An O atom (in CH2O2; bonded to C, and to Si of the surface; accepting an H bond from O) of reacted HCOOH (turned into C2H5O2 (with CH3 from the slab, on Si)) on TMS-functionalized α-cristobalite SiO$_2$(101) with 2.4 O-TMS and 2.4 OH per nm² (adsorbate coverage of 0.61 per nm²) was studied in PBEsol ΔSCF on r2SCAN+rVV10 geometries (remark: its lab check passed, but had no case like this; one of several forms of this termination; other products may be lower), where its core-level O 1s binding energy (from the vacuum level of the adsorbate-free surface, calibrated to one measured line) equals 537.06 eV and its core-level O 1s binding-energy shift (relative to the substrate's own line) equals -0.16 eV.